Benchmark for elpasolite Cs2LiLaBr6 (Fm-3m)

Lattice constant a: calculated: DFT (PBE) 11.44 Å; r2SCAN meta-GGA 11.32 Å | experiment: 11.289 Å (cubic elpasolite, X-ray diffraction refinement); 11.279 Å (elpasolite (cubic K2NaAlF6 type), powder X-ray diffraction)